Calculations on MgCo₂BiO₆ (#146) with MS-PBEl yield a D(E) averaged from about 0.4 eV below to about 0.4 eV above E_F of 0.245 states/eV per atom.
Calculations on a Va_{Pt}⁰ center (site 2 of 4) in ordered PtGe₀.₅Si₀.₅ (#26) (supercell of 32 atoms) with PBEsol yield a D(E) averaged from about 0.4 eV below to about 0.4 eV above E_F of 0.265 states/eV per atom.
With r2SCAN+SOC, we obtain for a neutral Au vacancy in Mg4AuCu (I422) (48-atom cell, from the pure elements) (remark: doubtful: it includes the strain energy of another functional's geometry) a defect formation enthalpy ΔH_f of 2.20 eV.
Calculations on a Va_{Ag}⁰ center in LaPd₄Ag₂ (#139) (supercell of 28 atoms) with r2SCAN+SOC yield a D(E) averaged from about 0.4 eV below to about 0.4 eV above E_F of 0.395 states/eV per atom.
Calculations on the ScGe₃(001) surface (#63) (thickness t = 9.5 Å) with r2SCAN yield a WF of 4.33 eV.
With HSE06, we obtain for a neutral Ba vacancy (site 3 of 3) in Ba4SeTe3 (Pmmm) (32-atom cell) (remark: doubtful) a net magnetic moment of the simulation cell (spin only) of 2 Bohr magnetons.
Calculations on Sc3GeTe2 (Fddd) with PBEsol yield a formation enthalpy of -1.15 eV per atom.
With HSE06, we obtain for a Se_{Sb} center in GaAl₂P₂Sb (#44) (1 out of 5) a theoretical largest E_g near the Fermi energy of 1.655 eV and a theoretical energy gap between occupied and unoccupied states of 0.000 eV.